Within DFT (r2SCAN), BaCaBeSb$_2$ (#36) is found to have a frequency of the lowest Γ-point optical mode (negative values denote imaginary frequencies) of 54.26 1/cm.